When BaAl2O4 [P6322] is calculated with PET-MAD-S 1.6+D3(BJ) (machine-learned potential) (remark: doubtful: the result may have an error that comes from the set-up or the analysis; without LO-TO splitting), the highest-frequency Γ mode without LO–TO splitting is 968 cm⁻¹.
We ran HSE on orthorhombic ordered PbGe0.25Sn0.75 [Amm2, orthorhombic] and found that its frequency of the lowest Γ-point optical mode (negative values denote imaginary frequencies) is 20.58 cm⁻¹.
When trigonal Ca2DyO3 [P-3m1, trigonal] is calculated with GGA-PBEsol, the heat of formation is -3.02 eV per atom.
When BaSiF6 [R-3m] is calculated with PET-MAD-S 1.6 (machine-learned potential), the heat of formation is -3.86 eV per atom. Measurements on it find a formation enthalpy of -2894 kJ/mol, or -3.749 eV/atom (298 K).
We ran HISS on rhombohedral Pb4MgS5 [R-3m, rhombohedral] (at 1 GPa) and found that its calculated band-gap energy is 0.84 eV.
We ran r²SCAN on tetragonal Pb2GaNbO6 [I4/m, tetragonal] (remark: doubtful) and found that its orientationally averaged effective hole mass (harmonic average) is 0.521 m_0.
When trigonal Ga2AlN2As [P3m1, trigonal] (at 2 GPa) is calculated with r²SCAN, the volume is 14.1 Å3/atom.
When half-Heusler VNiSb (at 2.5 GPa) is calculated with PBEsol+DMFT, the long-time d-shell moment in the paramagnet (maximum over sites) is 2.088 Bohr magnetons and the maximum equal-time d-shell moment is 2.669 Bohr magnetons.
When orthorhombic TiVRhPt [Pmmm, orthorhombic] is calculated with GGA-PBEsol, the density of states within about 0.4 eV of the Fermi energy is 1.074 states/eV per atom, the maximum zone-centre vibrational frequency of the computational cell is 292.8 cm⁻¹ and the enthalpy of mixing ΔH_mix from the P4/mmm end members V2RhPt and Ti2RhPt is 22.69 meV atom⁻¹.
When monoclinic ordered Si0.5Ge0.125Sn0.375 [P2, monoclinic] is calculated with SOGGA, the calculated band-gap energy is 0.00 eV.
We ran DFT-LDA on CaAl2Te2Se2 [Pnc2] and found that its orientationally averaged effective hole mass (harmonic average) is 0.613 m_0.
When tetragonal NbIr2 [I4/mmm, tetragonal] is calculated with BLYP, the density of states within about 0.2 eV of the Fermi energy is 1.505 states/eV per atom and the average Fermi velocity is 2.579 10⁵ m/s.